Calculated properties

Task: estimate the r²SCAN molecular dynamics result for the recoil ejection of MoF6S2 from the surface of monolayer of MoS2 to which 5.7 F per nm² have been added (surface-normal impulse toward the vacuum on all of MoF6S2, linked to the slab by 1 Mo–S bond, its Mo located 2.59 Å below the uppermost atom, 1.40 nm² cell at 0 K) (remark: not checked against measurements).
Answer: outward kinetic energy left to the MoF6S2 once it has escaped (estimated after a recoil of 0.5506 eV) 0.00 eV and outward kinetic energy left to the MoF6S2 once it has escaped (estimated after a recoil of 0.8538 eV) 0.29 eV